{"compound": "Cu4Pt3(100) surface", "space_group": "I4/mmm, No. 139", "system": "5.5 Å film", "method": "r2SCAN", "⟨dNN⟩ [angstrom]": 2.519, "vertical distance between the film's topmost and bottommost nuclei [angstrom]": 4.597, "shortest interatomic distance d_min [angstrom]": 2.436}
{"compound": "VCdO3(100) surface", "space_group": "Pnma, No. 62", "system": "7.1 Å film", "method": "HSE06", "⟨dNN⟩ [angstrom]": 1.850, "vertical distance between the film's topmost and bottommost nuclei [angstrom]": 5.284, "shortest interatomic distance d_min [angstrom]": 1.671}
{"compound": "Hf2RuGe2", "space_group": "P4/mbm", "system": "(100) surface, 12.8 Å film", "method": "r2SCAN", "⟨dNN⟩ [angstrom]": 2.596, "vertical distance between the film's topmost and bottommost nuclei [angstrom]": 12.07, "shortest interatomic distance d_min [angstrom]": 2.479}
{"compound": "Hf2ZrTaSi2", "space_group": "Fmm2", "system": "(110) surface, 4.5 Å film", "method": "r2SCAN", "⟨dNN⟩ [angstrom]": 2.681, "vertical distance between the film's topmost and bottommost nuclei [angstrom]": 2.861, "shortest interatomic distance d_min [angstrom]": 2.643}
{"compound": "tin sesquiselenide", "space_group": "R-3m, No. 166", "system": "2D sheet, 1 layer", "method": "r²SCAN+D3(BJ)", "⟨dNN⟩ [angstrom]": 2.773, "height difference Δz between the highest and lowest atoms [angstrom]": 6.583, "a-axis lattice constant [angstrom]": 3.982}
{"compound": "AlNiRhY2(100) surface", "space_group": "Imm2, No. 44", "system": "6.2 Å film", "method": "r2SCAN", "⟨dNN⟩ [angstrom]": 2.575, "vertical distance between the film's topmost and bottommost nuclei [angstrom]": 4.191, "shortest interatomic distance d_min [angstrom]": 2.397}
{"compound": "SnHg2SiAs4(100) surface", "space_group": "I-4, No. 82", "system": "15.0 Å film", "method": "r2SCAN", "⟨dNN⟩ [angstrom]": 2.493, "vertical distance between the film's topmost and bottommost nuclei [angstrom]": 14.86, "shortest interatomic distance d_min [angstrom]": 2.354}
{"compound": "BiNbZr3", "system": "(001)-cut slab, about 11 Å thick (on the ordered crystal's own axes), with Sn for the outermost Bi", "method": "PBEsol", "⟨dNN⟩ [angstrom]": 2.935, "height difference Δz between the highest and lowest atoms [angstrom]": 9.076, "nearest-neighbor distance between a substituted site and the rest of the film [angstrom]": 2.993}
{"compound": "GaFeV2(110) surface", "space_group": "Ama2, No. 40", "system": "3.7 Å film", "method": "PBEsol", "⟨dNN⟩ [angstrom]": 2.274, "vertical distance between the film's topmost and bottommost nuclei [angstrom]": 2.667, "shortest interatomic distance d_min [angstrom]": 2.181}
{"compound": "Zn2HfSc", "system": "(110)-cut slab, about 9 Å thick, with Ag for the outermost Hf", "method": "PBEsol", "⟨dNN⟩ [angstrom]": 2.729, "height difference Δz between the highest and lowest atoms [angstrom]": 6.827, "nearest-neighbor distance between a substituted site and the rest of the film [angstrom]": 2.676}
{"compound": "La2CuZnSi2", "space_group": "P-6m2", "system": "(11-20) surface, 8.3 Å film", "method": "r2SCAN", "⟨dNN⟩ [angstrom]": 2.588, "vertical distance between the film's topmost and bottommost nuclei [angstrom]": 6.283, "shortest interatomic distance d_min [angstrom]": 2.330}
{"compound": "CuNi2Hf(100) surface", "space_group": "I4/mmm, No. 139", "system": "5.6 Å film", "method": "r2SCAN", "⟨dNN⟩ [angstrom]": 2.533, "vertical distance between the film's topmost and bottommost nuclei [angstrom]": 3.984, "shortest interatomic distance d_min [angstrom]": 2.446}